Calculated properties

amorphous HfO2 with 6.7 OH per nm², tetrakis(dimethylamido)hafnium adsorbed on a full inhibitor layer of acetic acid (bound by AcOH + OH* → C2H3O2* + H2O; 6.7 per nm²), 1.19 nm² cell, gas at 10 Pa
functional: transition-state theory on r2SCAN+rVV10
remark: not checked against measurements; one patch of a glass that a learned potential made; with estimated vibrations
log10 of the equilibrium fractional coverage of the molecular (non-dissociated) precursor state at 250 °C, ignoring its reactions: -12.5

Al(C2H5)3(ads) on θ-CuAl2(001) (Al-term., 8.2 Cl/nm² preadsorbed), in-plane cell area 1.46 nm²
functional: rev-vdW-DF2
remark: this method missed its lab check on clean surfaces; the surface itself rearranges
Ead (negative = bound): -0.65 eV

alpha-Al2O3, iron at an interstitial site (Fe_i), charge +3, spin 1/2, about Ci symmetry, nucleus: O with 1 Fe at 1.88 Å and 4 Al at 1.91 to 2.15 Å, 1.88 Å from the atom with the most spin, mean of 2 alike
functional: hybrid DFT (HSE06)
smallest-magnitude principal value of the ¹⁷O hyperfine tensor: 1.37 MHz
¹⁷O A-tensor eigenvalue of intermediate magnitude: -6.56 MHz
¹⁷O principal hyperfine coupling constant (largest in magnitude): 7.02 MHz
core correction A1c to the ¹⁷O Fermi-contact hyperfine coupling: -0.28 MHz

α-cristobalite SiO2(101) surface with 4.9 single silanol groups per nm², F atom (bonded to Si; accepting an H bond from O; one of 2 alike) of intact adsorbed SiF2, adsorbed at a surface density of 0.61 × 10¹⁴ per cm²
functional: PBEsol ΔSCF on r2SCAN+rVV10 geometries
remark: its lab check passed, but had no case like this; at best metastable, as a reacted form is lower
F 1s binding energy (referenced to the vacuum level of the adsorbate-free surface, calibrated to one measured line): 691.71 eV

the reaction cyclo[C(CH2CH3)(SiI2)CHCHCHCH]* → (EtCp)* + SiI2* on Ni/Si-terminated NiSi(111)
functional: r2SCAN+rVV10//rev-vdW-DF2
remark: not checked against measurements; the surface itself rearranges; a bond is so stretched that an adsorbate may be little more than its pieces
ΔE_rxn (species adsorbed separately): -0.95 eV

amorphous indium zinc oxide with an atomic In:Zn ratio of 5:1, Zn atom (bonded to 4 O; 3.27 Å from the defect) at interstitial H (charge -1; as H on metal; nearest metals In at 1.9 Å, In at 2.0 Å, In at 2.2 Å, In at 3.2 Å and Zn at 3.3 Å)
functional: DFT (r2SCAN)
remark: such values missed their lab check; a learned potential made the glass; usually not the lowest form at this charge
⁶⁷Zn C_Q: -15.5 MHz
quadrupolar asymmetry parameter ηQ: 0.67

bulk CaO (Fm-3m), etch reaction CaO(s) + 2 H(Me2amd)(g) → Ca(Me2amd)2(g) + H2O(g) (Me2amd = N,N'-dimethylacetamidinate)
functional: r2SCAN+rVV10
overall energy of reaction per atom etched: 2.08 eV

W(001)/o-Hf0.5Zr0.5O2/W(001) capacitor with an excess of 6.0 O/nm², Zr atom (bonded to 6 O at 2.02 to 2.16 Å; 3.4 Å from the defect's centre; 3.0 Å into the orthorhombic Hf0.5Zr0.5O2 from the electrode's outer plane that the polarization points towards) at Cl on O's site (1.5 Å into the orthorhombic Hf0.5Zr0.5O2 from the electrode's outer plane that the polarization points towards) in a stack
functional: r2SCAN ΔSCF
remark: atoms' shifts narrowly missed their lab check; one small model of the interface; the stack has a lower, rebuilt form; includes a wider rearrangement of the stack; without the defect, a final state screened by an electron from the metal, up to 1 eV under the poorly screened one; a final state screened by an electron from the metal, up to 1 eV under the poorly screened one
Zr 3d BE shift vs. the same atom without the defect: 0.27 eV

amorphous InGaZnO4 (cooled at 3 K/ps), O atom (of a hydroxyl; neighbours Ga at 1.97 Å (which has 5 O), In at 2.14 Å (5 O); H at 0.987 Å; 0.99 Å from the defect) at an O vacancy holding two H (charge +2; as one H on metal and a hydroxyl; the missing O was bonded to 3 In and 1 Zn; nearest metals In at 2.1 Å, In at 2.1 Å, In at 2.6 Å, Zn at 2.7 Å and Ga at 3.2 Å)
functional: LAK on r2SCAN geometries
remark: such values missed their lab check; a learned potential made the glass
¹⁷O C_Q: -5.70 MHz
quadrupolar asymmetry parameter ηQ: 0.57

OH-terminated a-MoO3 (4.1 OH/nm²) as a model for molybdenum native oxide, reaction O-H* + Hf(NMe2)4 → O-Hf(NMe2)3* + HNMe2 (Hf(NMe2)4 = tetrakis(dimethylamido)hafnium) at a full inhibitor layer of ethanol (bound by EtOH + OH* → C2H5O* + H2O; 3.4 per nm²), A = 1.46 nm² per cell
functional: optB88-vdW//r2SCAN+rVV10
remark: not checked against measurements; from a constrained structure, not a true saddle; its electronic state is in doubt; may be too low, as electrons probably enter the slab's coarsely sampled conduction band; one patch of a glass that a learned potential made
ΔE‡ (from the adsorbed state): 0.59 eV

a-InGaZnO (In:Ga:Zn = 2:2:1), O atom (bonded to 2 In and 1 Ga; to 3 In and 1 Ga without the defect; 1.78 Å from the defect) at interstitial H (charge -1; as a hydroxyl; nearest metals In at 2.6 Å, In at 2.6 Å, In at 2.7 Å, Ga at 2.8 Å and In at 2.8 Å)
functional: HSE06 on r2SCAN geometries
remark: such values missed their lab check; a learned potential made the glass; it may ionize in a larger cell; metals trap two of the electrons, and in HSE06 such forms are almost never as stable as charge +1
¹⁷O C_Q: 4.20 MHz

otherwise H-covered Si(001)-2×1, reaction Si3H8(g) → Si3H7* + H* (dissociative adsorption) at the two atoms of one dimer (bare Si and bare Si), 2.36 nm² cell
functional: RPBE//r2SCAN+rVV10
remark: not checked against measurements
binding energy of the reactant to the surface (negative if bound): 0.19 eV
reaction energy relative to the separated reactants: -1.54 eV

otherwise H-covered 4H-SiC(11-20), reaction CH3* + H* → CH4(g) (recombinative desorption) at two bonded surface atoms (Si-CH3 and C-H), 1.07 nm² cell
functional: rev-vdW-DF2//r2SCAN+rVV10
remark: not checked against measurements
reaction energy with products at infinite separation: 2.57 eV
energy of reaction to the adsorbed products (desorption not included): 2.40 eV
ΔE_des of the gaseous product: 0.17 eV

a-InGaZnO (In:Ga:Zn = 2:1:3), 12 non-hydroxyl O atoms (those within 4 Å of the defect) at interstitial H (charge -1; as a hydroxyl; nearest metals Zn at 2.4 Å, Zn at 2.5 Å, In at 2.6 Å, In at 2.6 Å and In at 2.7 Å)
functional: DFT (r2SCAN)
remark: not checked against measurements; a learned potential made the glass; metals trap two of the electrons, and in HSE06 such forms are almost never as stable as charge +1; includes a lasting rearrangement of the glass; without the cell's charged background, about 0.2 eV higher per unit of positive charge
initial-state ⟨EB(defect) − EB(no defect)⟩ for the O 1s level of the same atoms: -0.07 eV

the reaction MoO(NH)Cl3* → MoOCl3* + NH* on Mo/N-terminated β-Mo2N(001)
functional: rev-vdW-DF2
remark: this method missed its lab check
activation energy from the adsorbed reactant: 1.08 eV

gas-phase reaction BaH2 → BaH + H
functional: a collision-limit estimate on r2SCAN-D4//PBE0-D3(BJ)
remark: not checked against measurements
upper bound on log10(k∞/s⁻¹) at 200 °C: -11.0
upper bound on log10(k∞/s⁻¹) at 300 °C: -6.4
upper bound on log10(k∞/s⁻¹) at 400 °C: -3.1